Simulation summary

Formula, System, Theory, Remark, Result
Zn substituting for Al at the Σ5 (310)[001] symmetric tilt grain boundary in L1_2-Al3Sc, one solute atom per 1.06 nm², RPBE, not checked against measurements, "solute binding energy at the most stable site relative to a substitutional site in bulk Al3Sc, negative if bound -0.20 eV"
W in place of Sc at the Al3Sc(111)/2L graphene coincidence interface, "substituting on the most open Sc site, one solute atom per 0.87 nm², matched at 3:16 surface cells, rotated by 30°, graphene strained by 1.8% and 1.8%", r2SCAN+rVV10, "not checked against measurements; an idealized interface, with no sites tried inside the graphene", "segregation energy E_seg (zero: solute substituting in bulk Al3Sc, negative: bound) -1.06 eV"
P substituting for Sc at the coincidence interface of Al3Sc(111) with N-terminated TiN(111), "substituting on the most open Sc site, one solute atom per 0.87 nm², matched at 1:4 surface cells, rotated by 0°, TiN strained by -3.4% and -3.4%", DFT-r2SCAN, "not checked against measurements; an idealized interface, with no sites tried inside the TiN", "segregation energy E_seg (zero: solute substituting in bulk Al3Sc, negative: bound) -0.77 eV"
Mn substituting for Al at the coincidence interface of Al3Sc(111) with Ta-terminated WC-type TaN(0001), "one solute atom per 0.87 nm², matched at 1:4 surface cells, rotated by 0°, TaN strained by -1.6% and -1.6%", RPBE, "not checked against measurements; an idealized interface, with no sites tried inside the TaN", "solute binding energy at the most stable site relative to a substitutional site in bulk Al3Sc, negative if bound 0.36 eV"